Simulation summary

formula & space group & case & experiment & theory & calculated energy gap [eV] \\
\hline
titanium tungsten aluminum carbide TiW$_{3}$Al$_{2}$C$_{2}$ & P3m1 & (11$\bar{2}$0) surface plane, 7.5 Å film & - & PBE & 0.00 \\
yttrium tantalate(100) slab & P2$_{1}$ & 5.1 Å film & bulk YTaO4 (phase not stated): optical gap 5.0 eV (luminescence excitation spectrum) & HSE06@PBE & 4.73 \\